ZrGe3Si2N8 (space group C2), -3% equibiaxial strain in (001) | PBEsol (remark: doubtful) | hole mass (harmonic mean over directions) 1.340 m_e | energy relative to the unstrained cell 23.81 meV/atom